Computed values

crystal  symmetry  system  functional  remark  result
TaMo5  Cmmm, orthorhombic  at 15 GPa  HSE06 hybrid DFT  without LO-TO splitting  highest optical phonon frequency at Γ 310 cm^-1
MgZn4Se2Te3  R3m, rhombohedral  -1% [1-100] uniaxial strain  HSE06 hybrid DFT  -  computed E_g^dir 1.534 eV; strain energy 0.529 meV atom⁻¹; longitudinal stress in uniaxial tension (+) or compression (−) -0.617 GPa
CuCdZnO3  P-3m1, trigonal  -  SevenNet-l3i5 (machine-learned potential)  -  volume per atom 11.1 Å³ per atom
Sc4P3S  Pm-3m, cubic  -  r2SCAN meta-GGA  -  volumetric mass density 3.412 g cm⁻³; average nearest-neighbor distance 2.647 Å; a-axis length 5.294 Å; avg. distance from S to its 6 NNs 2.647 Å; avg. distance from P to its 6 NNs 2.647 Å
Ta2NbS6  Cm, monoclinic  -  PBEsol+DMFT  -  largest long-lived d-shell local moment in the paramagnetic state 0.282 Bohr magnetons; largest instantaneous d-shell magnetic moment 1.698 Bohr magnetons; m*/m_band 1.076
LiTaSe3  R3c, rhombohedral  -  MACE-MPA-0 (machine-learned potential)  -  volume per atom 22.4 Å³ per atom
Mo2Si3C5  R3m  -1% uniaxial strain along [0001]  SevenNet-l3i5 (machine-learned potential)  without LO-TO splitting  highest optical phonon frequency at Γ 915 cm^-1
BaZnGa  P4/nmm, tetragonal  -  HISS  -  computed energy band gap 0.00 eV
CaMgAsI  R-3m, rhombohedral  -  HSE06+D3  -  lowest zone-centre optic mode frequency (negative when imaginary) 38.63 cm^-1
ScNi5  F-43m, cubic  +0.8% (111) biaxial strain  r2SCAN meta-GGA  without LO-TO splitting  highest optical phonon frequency at Γ 395 cm^-1
In4P3Sb  R3m  -  PET-OMat-S (machine-learned potential)  -  E_form -0.16 eV atom⁻¹
zinc-blende GeC  F-43m  -  PET-OMAD-S+D3(BJ) (machine-learned potential)  -  volume per atom 11.7 Å³ per atom